Relaxed structures from a DFT study of SiH3SiH2 adsorbed on Co/Si-terminated CoSi(100) precovered with 2.6 acac per nm²

They can include metastable forms and reference structures, such as a clean host or a free molecule. Learned potentials proposed many of the starting structures, and made any amorphous part.

A slab (C20Co64H33O8Si66), relaxed in rev-vdW-DF2 with the first 64 atoms held:
191
Lattice="12.4992 0 0 0 12.4992 0 0 0 25" pbc="T T F"
Co 0 2.219 6
Co 6.25 2.219 6
Co 3.125 5.344 6
Co 9.374 5.344 6
Co 0 8.469 6
Co 6.25 8.469 6
Co 3.125 11.594 6
Co 9.374 11.594 6
Si 0.983 0 6.055
Si 7.232 0 6.055
Si 4.107 3.125 6.055
Si 10.357 3.125 6.055
Si 0.983 6.25 6.055
Si 7.232 6.25 6.055
Si 4.107 9.374 6.055
Si 10.357 9.374 6.055
Si 4.687 0.58 6.874
Si 10.937 0.58 6.874
Co 2.468 1.562 6.929
Co 8.718 1.562 6.929
Si 1.562 3.704 6.874
Si 7.812 3.704 6.874
Co 5.593 4.687 6.929
Co 11.842 4.687 6.929
Si 4.687 6.829 6.874
Si 10.937 6.829 6.874
Co 2.468 7.812 6.929
Co 8.718 7.812 6.929
Si 1.562 9.954 6.874
Si 7.812 9.954 6.874
Co 5.593 10.937 6.929
Co 11.842 10.937 6.929
Co 4.687 2.468 8.21
Co 10.937 2.468 8.21
Co 1.562 5.593 8.21
Co 7.812 5.593 8.21
Co 4.687 8.718 8.21
Co 10.937 8.718 8.21
Co 1.562 11.842 8.21
Co 7.812 11.842 8.21
Si 0.58 1.562 8.264
Si 6.829 1.562 8.264
Si 3.704 4.687 8.264
Si 9.954 4.687 8.264
Si 0.58 7.812 8.264
Si 6.829 7.812 8.264
Si 3.704 10.937 8.264
Si 9.954 10.937 8.264
Co 5.344 0 9.139
Co 11.594 0 9.139
Si 3.125 0.983 9.084
Si 9.374 0.983 9.084
Co 2.219 3.125 9.139
Co 8.469 3.125 9.139
Si 0 4.107 9.084
Si 6.25 4.107 9.084
Co 5.344 6.25 9.139
Co 11.594 6.25 9.139
Si 3.125 7.232 9.084
Si 9.374 7.232 9.084
Co 2.219 9.374 9.139
Co 8.469 9.374 9.139
Si 0 10.357 9.084
Si 6.25 10.357 9.084
Co 0.02 2.224 10.405
Co 6.275 2.218 10.408
Co 3.106 5.355 10.426
Co 9.384 5.351 10.438
Co 0.017 8.472 10.428
Co 6.254 8.494 10.425
Co 3.136 11.584 10.422
Co 9.39 11.59 10.4
Si 4.113 3.122 10.465
Si 10.354 3.122 10.466
Si 0.974 6.231 10.544
Si 7.237 6.249 10.497
Si 4.1 9.381 10.513
Si 10.365 9.381 10.488
Si 0.983 12.475 10.491
Si 7.234 12.486 10.491
Si 10.933 0.52 11.297
Si 4.684 0.551 11.297
Co 2.481 1.526 11.284
Co 8.713 1.526 11.335
Si 1.577 3.697 11.283
Si 7.844 3.685 11.315
Co 5.604 4.687 11.285
Si 4.691 6.825 11.301
Si 10.97 6.808 11.313
Si 1.57 9.933 11.332
Si 7.849 9.943 11.304
Co 11.856 10.908 11.345
Co 11.857 4.649 11.357
Co 2.478 7.754 11.406
Co 8.723 7.795 11.357
Co 5.606 10.924 11.394
Co 4.708 2.45 12.544
Co 10.925 2.4 12.511
Co 4.718 8.729 12.612
Co 10.979 8.741 12.587
Co 1.604 11.848 12.609
Co 7.875 11.805 12.583
Co 7.888 5.599 12.674
Si 6.812 7.883 12.745
Si 0.616 1.503 12.762
Si 6.853 1.484 12.79
Si 9.986 4.623 12.836
Si 3.758 4.668 12.776
Co 1.573 5.492 12.785
Si 0.566 7.833 12.784
Si 3.712 10.915 12.857
Si 9.99 10.906 12.92
Co 2.235 3.036 13.345
Si 6.267 3.978 13.359
Co 11.644 12.391 13.424
Co 8.419 3.028 13.481
Si 0.02 3.796 13.456
Co 5.429 6.167 13.456
Co 11.625 6.165 13.501
Si 9.537 7.128 13.451
Co 8.519 9.233 13.534
Co 2.211 9.297 13.451
Co 5.294 12.472 13.495
Si 3.177 0.932 13.56
Si 9.479 0.889 13.586
Si 3.292 7.156 13.618
Si 6.442 10.328 13.631
Si 0.07 10.28 13.683
C 1.706 5.663 14.895
Si 7.187 6.089 14.871
H 8.772 9.764 14.944
H 5.422 6.354 15.004
O 12.083 3.816 15.121
O 2.615 6.719 15.126
O 11.879 0.465 15.232
C 0.319 6.086 15.243
H 1.921 3.438 15.263
O 2.206 9.187 15.334
O 6.253 10.658 15.308
C 5.205 11.581 15.317
O 3.305 1.3 15.448
C 11.759 5.157 15.377
C 5.548 0.498 15.451
O 8.314 2.909 15.454
Si 8.096 8.201 15.544
C 9.571 0.908 15.585
C 2.275 4.438 15.621
H 3.367 4.497 15.565
H 6.572 0.738 15.745
H 0.231 7.066 15.721
H 0.385 11.227 15.806
C 4.525 1.393 15.88
C 0.128 10.149 15.862
H 9.229 12.405 15.922
C 11.012 0.933 15.998
H 9.744 4.774 16.041
H 7.305 5.084 15.985
H 3.996 9.965 15.954
H 3.14 11.533 16.069
C 8.727 1.976 16.177
C 1.361 9.427 16.221
C 4.105 11.026 16.178
H 5.372 3.299 16.27
C 10.655 5.287 16.381
H 9.268 7.865 16.404
H 7.104 8.775 16.51
H 10.409 6.335 16.579
O 10.479 10.827 16.602
H 1.979 4.451 16.691
C 11.406 10.017 16.695
C 4.83 2.506 16.824
H 3.909 2.937 17.232
H 4.443 11.118 17.228
H 0.096 1.482 17.302
C 11.498 1.489 17.299
H 10.977 4.818 17.331
H 11.148 2.523 17.434
H 11.675 7.946 17.387
C 8.284 1.93 17.611
H 5.488 2.172 17.636
H 2.869 8.926 17.632
C 1.776 9.017 17.611
C 11.273 8.91 17.725
H 7.633 1.05 17.756
H 7.737 2.845 17.872
H 1.365 8.026 17.86
H 10.216 8.805 17.986
H 11.12 0.878 18.135
H 9.13 1.793 18.296
H 1.439 9.729 18.376
H 11.824 9.199 18.634

A slab (C20Co64H33O8Si66), relaxed in rev-vdW-DF2 with the first 64 atoms held:
191
Lattice="12.4992 0 0 0 12.4992 0 0 0 25" pbc="T T F"
Co 0 2.219 6
Co 6.25 2.219 6
Co 3.125 5.344 6
Co 9.374 5.344 6
Co 0 8.469 6
Co 6.25 8.469 6
Co 3.125 11.594 6
Co 9.374 11.594 6
Si 0.983 0 6.055
Si 7.232 0 6.055
Si 4.107 3.125 6.055
Si 10.357 3.125 6.055
Si 0.983 6.25 6.055
Si 7.232 6.25 6.055
Si 4.107 9.374 6.055
Si 10.357 9.374 6.055
Si 4.687 0.58 6.874
Si 10.937 0.58 6.874
Co 2.468 1.562 6.929
Co 8.718 1.562 6.929
Si 1.562 3.704 6.874
Si 7.812 3.704 6.874
Co 5.593 4.687 6.929
Co 11.842 4.687 6.929
Si 4.687 6.829 6.874
Si 10.937 6.829 6.874
Co 2.468 7.812 6.929
Co 8.718 7.812 6.929
Si 1.562 9.954 6.874
Si 7.812 9.954 6.874
Co 5.593 10.937 6.929
Co 11.842 10.937 6.929
Co 4.687 2.468 8.21
Co 10.937 2.468 8.21
Co 1.562 5.593 8.21
Co 7.812 5.593 8.21
Co 4.687 8.718 8.21
Co 10.937 8.718 8.21
Co 1.562 11.842 8.21
Co 7.812 11.842 8.21
Si 0.58 1.562 8.264
Si 6.829 1.562 8.264
Si 3.704 4.687 8.264
Si 9.954 4.687 8.264
Si 0.58 7.812 8.264
Si 6.829 7.812 8.264
Si 3.704 10.937 8.264
Si 9.954 10.937 8.264
Co 5.344 0 9.139
Co 11.594 0 9.139
Si 3.125 0.983 9.084
Si 9.374 0.983 9.084
Co 2.219 3.125 9.139
Co 8.469 3.125 9.139
Si 0 4.107 9.084
Si 6.25 4.107 9.084
Co 5.344 6.25 9.139
Co 11.594 6.25 9.139
Si 3.125 7.232 9.084
Si 9.374 7.232 9.084
Co 2.219 9.374 9.139
Co 8.469 9.374 9.139
Si 0 10.357 9.084
Si 6.25 10.357 9.084
Co 0.022 2.224 10.414
Co 6.261 2.213 10.427
Co 3.135 5.346 10.414
Co 9.373 5.34 10.433
Co 0.018 8.466 10.411
Co 6.252 8.486 10.412
Co 3.148 11.61 10.421
Co 9.391 11.603 10.415
Si 0.987 0.003 10.502
Si 7.235 0.013 10.493
Si 4.103 3.111 10.496
Si 10.358 3.109 10.502
Si 0.989 6.239 10.486
Si 7.23 6.238 10.491
Si 4.102 9.386 10.493
Si 10.361 9.383 10.482
Si 10.937 0.574 11.278
Si 1.58 3.68 11.346
Si 7.831 3.667 11.332
Co 11.86 4.642 11.302
Co 5.6 4.657 11.311
Si 4.688 6.808 11.286
Si 10.947 6.818 11.268
Co 2.479 7.782 11.338
Co 8.716 7.807 11.341
Si 1.588 9.929 11.313
Si 7.839 9.951 11.296
Co 11.866 10.9 11.3
Si 4.699 0.534 11.363
Co 8.731 1.538 11.361
Co 2.466 1.554 11.361
Co 5.589 10.937 11.357
Co 4.694 2.407 12.598
Co 10.997 2.464 12.608
Co 1.6 5.588 12.575
Co 4.705 8.712 12.594
Co 10.984 8.736 12.569
Co 1.633 11.83 12.586
Co 7.862 11.817 12.575
Co 7.869 5.59 12.655
Si 6.818 7.846 12.707
Si 9.993 4.634 12.797
Si 0.589 7.779 12.809
Si 6.854 1.469 12.875
Si 0.635 1.579 12.89
Si 3.73 4.664 12.868
Si 3.724 10.887 12.894
Si 9.981 10.926 12.857
Co 11.57 6.21 13.337
Co 11.637 12.462 13.299
Si 6.275 3.954 13.404
Co 5.438 6.163 13.413
Si 9.493 7.133 13.44
Co 8.464 3.015 13.498
Co 2.192 9.221 13.484
Co 8.476 9.259 13.539
Si 0.106 10.343 13.501
Si 6.346 10.263 13.462
Si 3.148 0.929 13.625
Si 9.513 0.89 13.621
Co 2.255 3.039 13.568
Si 0.056 4.105 13.574
Si 3.286 7.128 13.573
Co 5.442 12.304 13.645
Si 7.161 6.079 14.87
H 5.428 6.351 14.957
H 8.773 9.774 14.955
H 2.317 9.465 15.089
O 12.195 10.057 15.238
O 3.244 0.509 15.284
O 9.262 0.483 15.31
O 8.884 3.413 15.337
O 0.063 3.914 15.284
H 5.424 1.709 15.412
H 2.424 4.768 15.38
O 3.041 6.865 15.355
C 1.177 3.072 15.502
Si 7.966 8.241 15.526
C 1.553 8.655 15.501
C 4.456 12.319 15.471
C 5.62 0.645 15.563
H 12.406 1.369 15.632
C 2.445 3.69 15.553
C 0.307 9.157 15.949
H 7.265 5.075 15.969
C 2.147 7.487 16.05
H 3.266 10.638 15.98
C 0.747 1.813 16.187
O 4.705 3.922 16.151
H 6.781 8.833 16.25
H 5.001 10.333 16.233
H 1.548 1.079 16.283
H 7.438 11.031 16.277
C 4.21 11.087 16.303
C 9.912 0.798 16.426
C 9.552 3.288 16.393
C 3.634 3.372 16.396
H 10.131 5.348 16.45
C 6.638 0.509 16.64
H 8.999 8.058 16.609
H 11.529 11.932 16.62
C 10.032 2.06 16.939
H 11.799 7.599 17.041
H 9.953 11.227 16.972
C 12.005 8.677 17.12
H 11.045 9.203 17.123
C 7.145 11.672 17.118
C 10.559 12.131 17.107
O 6.982 1.537 17.22
H 0.361 2.086 17.186
C 9.84 4.558 17.159
H 0.981 6.106 17.192
C 1.832 6.798 17.34
H 3.248 1.5 17.406
H 4.081 11.382 17.362
H 2.703 6.189 17.616
C 3.493 2.541 17.654
H 8.92 4.888 17.668
H 6.366 11.147 17.688
H 7.991 11.842 17.791
H 10.563 2.14 17.887
H 10.632 4.418 17.905
H 0.02 8.852 18.076
H 4.442 2.578 18.203
H 1.587 7.486 18.154
H 10.732 12.321 18.175
H 2.67 2.929 18.276

A slab (C20Co64H33O8Si66), relaxed in rev-vdW-DF2 with the first 64 atoms held:
191
Lattice="12.4992 0 0 0 12.4992 0 0 0 25" pbc="T T F"
Co 0 2.219 6
Co 6.25 2.219 6
Co 3.125 5.344 6
Co 9.374 5.344 6
Co 0 8.469 6
Co 6.25 8.469 6
Co 3.125 11.594 6
Co 9.374 11.594 6
Si 0.983 0 6.055
Si 7.232 0 6.055
Si 4.107 3.125 6.055
Si 10.357 3.125 6.055
Si 0.983 6.25 6.055
Si 7.232 6.25 6.055
Si 4.107 9.374 6.055
Si 10.357 9.374 6.055
Si 4.687 0.58 6.874
Si 10.937 0.58 6.874
Co 2.468 1.562 6.929
Co 8.718 1.562 6.929
Si 1.562 3.704 6.874
Si 7.812 3.704 6.874
Co 5.593 4.687 6.929
Co 11.842 4.687 6.929
Si 4.687 6.829 6.874
Si 10.937 6.829 6.874
Co 2.468 7.812 6.929
Co 8.718 7.812 6.929
Si 1.562 9.954 6.874
Si 7.812 9.954 6.874
Co 5.593 10.937 6.929
Co 11.842 10.937 6.929
Co 4.687 2.468 8.21
Co 10.937 2.468 8.21
Co 1.562 5.593 8.21
Co 7.812 5.593 8.21
Co 4.687 8.718 8.21
Co 10.937 8.718 8.21
Co 1.562 11.842 8.21
Co 7.812 11.842 8.21
Si 0.58 1.562 8.264
Si 6.829 1.562 8.264
Si 3.704 4.687 8.264
Si 9.954 4.687 8.264
Si 0.58 7.812 8.264
Si 6.829 7.812 8.264
Si 3.704 10.937 8.264
Si 9.954 10.937 8.264
Co 5.344 0 9.139
Co 11.594 0 9.139
Si 3.125 0.983 9.084
Si 9.374 0.983 9.084
Co 2.219 3.125 9.139
Co 8.469 3.125 9.139
Si 0 4.107 9.084
Si 6.25 4.107 9.084
Co 5.344 6.25 9.139
Co 11.594 6.25 9.139
Si 3.125 7.232 9.084
Si 9.374 7.232 9.084
Co 2.219 9.374 9.139
Co 8.469 9.374 9.139
Si 0 10.357 9.084
Si 6.25 10.357 9.084
Co 0.007 2.227 10.424
Co 6.27 2.211 10.415
Co 3.142 5.352 10.409
Co 9.402 5.357 10.415
Co -0.001 8.459 10.444
Co 6.27 8.48 10.422
Co 3.135 11.601 10.421
Co 9.392 11.583 10.432
Si 0.979 0.001 10.487
Si 4.107 3.12 10.469
Si 10.357 3.112 10.502
Si 0.992 6.254 10.47
Si 7.246 6.258 10.469
Si 4.115 9.379 10.486
Si 10.348 9.356 10.535
Si 7.238 12.488 10.487
Si 10.941 0.547 11.307
Si 4.692 0.567 11.3
Co 2.465 1.552 11.334
Si 1.581 3.688 11.298
Si 7.842 3.663 11.312
Co 5.59 4.666 11.272
Co 11.818 4.691 11.341
Si 4.694 6.818 11.289
Si 10.961 6.825 11.31
Co 2.51 7.802 11.331
Si 1.586 9.938 11.324
Si 7.825 9.925 11.337
Co 5.591 10.926 11.331
Co 11.847 10.88 11.336
Co 8.739 1.528 11.351
Co 8.763 7.791 11.407
Co 1.593 5.591 12.547
Co 7.843 5.565 12.525
Co 10.961 2.44 12.632
Co 4.706 2.478 12.565
Co 4.718 8.715 12.598
Co 7.822 11.806 12.578
Co 1.608 11.865 12.583
Si 0.683 7.74 12.742
Si 6.82 7.805 12.748
Si 0.594 1.527 12.843
Si 6.848 1.521 12.77
Si 3.713 4.686 12.82
Co 10.987 8.626 12.795
Si 3.724 10.929 12.811
Si 9.96 4.617 12.859
Si 9.935 10.88 12.901
Si 0.063 4.034 13.419
Si 6.284 4.049 13.382
Co 5.372 6.181 13.375
Co 5.357 12.436 13.433
Co 11.612 12.405 13.388
Si 3.202 0.943 13.543
Co 8.427 3.013 13.509
Co 2.198 3.077 13.459
Co 2.256 9.294 13.49
Si 0.097 10.309 13.451
Si 9.446 0.843 13.582
Co 11.649 6.168 13.572
Si 9.436 6.998 13.573
Si 3.236 7.147 13.592
Co 8.356 9.263 13.565
Si 6.259 10.297 13.594
Si 11.688 7.99 14.942
H 6.344 6.479 15.205
O 2.748 6.673 15.217
O 8.835 7.011 15.181
C 7.871 8.026 15.168
O 5.506 0.48 15.282
O 9.138 0.655 15.31
O 2.082 3.006 15.428
O 2.524 9.7 15.434
O 6.145 10.342 15.443
O 8.197 3.306 15.456
H 0.514 8.347 15.537
H 11.821 0.196 15.598
C 3.188 0.92 15.557
H 12.149 3.791 15.66
Si 11.813 5.289 15.675
C 6.582 7.441 15.724
H 5.723 8.113 15.691
C 8.288 9.347 15.661
H 2.843 12.399 15.803
C 4.619 1.032 15.966
C 2.321 1.99 16.119
H 10.77 8.199 16.109
C 7.302 10.275 16.053
C 9.992 1.074 16.242
H 9.262 9.415 16.15
C 3.216 6.859 16.429
C 11.149 0.164 16.498
H 4.445 5.138 16.531
H 10.552 5.282 16.48
C 8.769 3.214 16.575
H 0.396 5.795 16.593
C 2.95 9.375 16.575
H 10.818 11.618 16.592
H 6.783 7.162 16.777
H 7.487 12.256 16.785
C 9.783 2.251 16.912
H 4.763 2.912 16.959
C 5.061 1.863 17.133
H 2.775 4.878 17.06
C 3.616 5.587 17.109
C 3.324 8.08 17.052
H 6.153 1.817 17.223
H 8.304 5.214 17.177
C 7.493 11.23 17.183
H 3.987 11.093 17.323
H 11.738 0.459 17.375
C 1.731 1.93 17.501
H 0.758 2.441 17.507
H 2.212 11.16 17.515
C 8.329 4.209 17.623
C 3.091 10.502 17.58
H 8.429 11.045 17.724
H 10.408 2.467 17.781
H 1.63 0.896 17.858
H 7.305 3.959 17.947
H 6.642 11.138 17.879
H 4.586 1.537 18.071
H 3.931 5.74 18.149
H 3.7 8.051 18.076
H 2.386 2.465 18.21
H 8.984 4.207 18.505
H 3.196 10.138 18.609

A slab (C20Co64H33O8Si66), relaxed in rev-vdW-DF2 with the first 64 atoms held:
191
Lattice="12.4992 0 0 0 12.4992 0 0 0 25" pbc="T T F"
Co 0 2.219 6
Co 6.25 2.219 6
Co 3.125 5.344 6
Co 9.374 5.344 6
Co 0 8.469 6
Co 6.25 8.469 6
Co 3.125 11.594 6
Co 9.374 11.594 6
Si 0.983 0 6.055
Si 7.232 0 6.055
Si 4.107 3.125 6.055
Si 10.357 3.125 6.055
Si 0.983 6.25 6.055
Si 7.232 6.25 6.055
Si 4.107 9.374 6.055
Si 10.357 9.374 6.055
Si 4.687 0.58 6.874
Si 10.937 0.58 6.874
Co 2.468 1.562 6.929
Co 8.718 1.562 6.929
Si 1.562 3.704 6.874
Si 7.812 3.704 6.874
Co 5.593 4.687 6.929
Co 11.842 4.687 6.929
Si 4.687 6.829 6.874
Si 10.937 6.829 6.874
Co 2.468 7.812 6.929
Co 8.718 7.812 6.929
Si 1.562 9.954 6.874
Si 7.812 9.954 6.874
Co 5.593 10.937 6.929
Co 11.842 10.937 6.929
Co 4.687 2.468 8.21
Co 10.937 2.468 8.21
Co 1.562 5.593 8.21
Co 7.812 5.593 8.21
Co 4.687 8.718 8.21
Co 10.937 8.718 8.21
Co 1.562 11.842 8.21
Co 7.812 11.842 8.21
Si 0.58 1.562 8.264
Si 6.829 1.562 8.264
Si 3.704 4.687 8.264
Si 9.954 4.687 8.264
Si 0.58 7.812 8.264
Si 6.829 7.812 8.264
Si 3.704 10.937 8.264
Si 9.954 10.937 8.264
Co 5.344 0 9.139
Co 11.594 0 9.139
Si 3.125 0.983 9.084
Si 9.374 0.983 9.084
Co 2.219 3.125 9.139
Co 8.469 3.125 9.139
Si 0 4.107 9.084
Si 6.25 4.107 9.084
Co 5.344 6.25 9.139
Co 11.594 6.25 9.139
Si 3.125 7.232 9.084
Si 9.374 7.232 9.084
Co 2.219 9.374 9.139
Co 8.469 9.374 9.139
Si 0 10.357 9.084
Si 6.25 10.357 9.084
Si 0.978 0.005 10.444
Co 6.244 2.216 10.444
Co 12.492 2.213 10.408
Co 3.138 5.358 10.431
Co 9.393 5.355 10.416
Co 0.017 8.463 10.424
Co 6.25 8.459 10.433
Co 3.14 11.595 10.402
Co 9.395 11.609 10.42
Si 7.235 0.006 10.484
Si 4.108 3.12 10.536
Si 10.347 3.121 10.495
Si 0.978 6.247 10.504
Si 7.237 6.247 10.494
Si 4.111 9.337 10.533
Si 10.359 9.357 10.493
Si 10.963 0.545 11.327
Si 4.701 0.621 11.27
Co 2.478 1.552 11.274
Si 1.548 3.674 11.298
Si 7.825 3.691 11.328
Co 5.61 4.638 11.329
Co 11.848 4.63 11.322
Si 4.71 6.833 11.302
Si 10.943 6.805 11.298
Co 8.736 7.797 11.344
Si 1.583 9.929 11.28
Si 7.84 9.938 11.302
Co 5.607 10.877 11.349
Co 11.844 10.909 11.313
Co 8.723 1.558 11.373
Co 2.503 7.78 11.389
Co 1.562 11.862 12.522
Co 10.962 2.439 12.585
Co 1.57 5.538 12.582
Co 7.871 5.593 12.574
Co 10.982 8.704 12.615
Co 7.853 11.871 12.557
Si 3.686 10.95 12.679
Si 0.566 1.526 12.766
Si 6.868 1.567 12.838
Si 3.701 4.71 12.796
Si 6.888 7.793 12.832
Co 4.718 8.696 12.826
Si 9.966 10.914 12.801
Co 4.789 2.591 12.862
Si 9.984 4.658 12.873
Si 0.625 7.783 12.859
Co 5.282 0.007 13.307
Si 3.158 0.841 13.325
Co 5.366 6.193 13.346
Co 11.629 6.179 13.338
Co 2.235 2.987 13.439
Si 0.131 10.231 13.402
Co 8.468 3.045 13.542
Co 8.507 9.301 13.456
Co 2.253 9.362 13.46
Si 6.405 10.358 13.492
Co 11.654 12.288 13.532
Si 9.528 0.847 13.581
Si 6.404 4.126 13.632
Si 3.189 7.023 13.57
Si 9.489 7.136 13.606
Si 0.11 4.038 13.664
H 11.792 1.862 14.799
C 4.812 9.209 14.924
Si 3.84 2.704 15.009
H 2.155 3.123 14.98
O 5.618 10.401 15.007
O 2.73 7.203 15.221
C 3.396 9.534 15.22
O 9.181 0.974 15.264
C 8.192 1.968 15.266
O 8.454 9.785 15.337
O 9.221 7.023 15.351
C 2.386 8.554 15.384
H 6.633 0.479 15.491
O 12.397 4.098 15.453
O 6.519 4.417 15.471
O 11.746 12.108 15.518
C 8.637 3.34 15.582
H 6.551 8.108 15.597
H 3.222 10.528 15.649
H 5.024 7.175 15.737
H 3.796 1.427 15.84
H 11.848 6.388 15.824
C 5.478 8.172 15.825
C 12.018 1.859 15.865
C 6.975 1.412 15.969
H 6.141 2.114 16.031
H 9.649 3.43 15.987
H 0.313 8.334 15.954
C 7.673 4.277 16.054
C 12.308 3.109 16.338
C 10.082 7.475 16.269
C 1.242 8.776 16.332
C 11.945 0.543 16.363
C 9.066 9.749 16.435
H 1.074 9.852 16.485
C 11.136 6.508 16.668
H 10.708 5.511 16.826
H 4.206 5.563 16.779
C 9.988 8.722 16.825
Si 4.082 4.088 16.914
H 5.371 8.502 16.877
H 9.135 11.824 16.91
H 7.288 1.156 16.998
H 7.621 6.15 17.085
C 7.856 5.095 17.285
H 1.481 8.306 17.303
C 8.792 10.887 17.38
H 7.702 10.978 17.51
H 11.702 6.827 17.553
H 2.824 3.807 17.682
H 8.866 5.002 17.699
H 10.634 8.935 17.678
C 12.106 0.149 17.804
C 0.005 3.515 17.766
H 5.182 3.566 17.786
H 0.571 4.452 17.822
H 11.956 11.567 17.91
H 7.133 4.734 18.037
H 0.618 0.406 18.159
H 0.537 2.739 18.331
H 11.526 3.667 18.254
H 11.385 0.684 18.44
H 9.272 10.751 18.358
